[PET-OMat-S (machine-learned potential)] PbSn2Se3 (P-3m1): formation energy = -0.48 eV per atom